Simulation summary

When the Ti-for-Si substitution in the near-interface region of SiO₂ on polar-oriented 4H-SiC (interface 2: SiO₂ on C-face 4H-SiC(000-1), depth in SiC: 1.3 Å, nearest neighbors of site: 4 C) is calculated with DFT-HSE06 (remark: one site in one model; one charge is only metastable; includes a wider rearrangement of the stack; includes rebonding), the optical transition level for charge +2 → +1 above EV of 4H-SiC is 0.56 eV, the Franck-Condon relaxation energy in charge state +1 after the vertical transition from +2 is 1.64 eV and the mass-weighted atomic displacement on charge capture or emission, ΔQ (+2/+1) is 9.0 amu^½ Å.